Simulation summary

DFT-PBEsol predicts that a Nb_Ta center in Ta3Cu (Pm-3n) (1 of 24 replaced) has a substitution energy of -0.1 eV.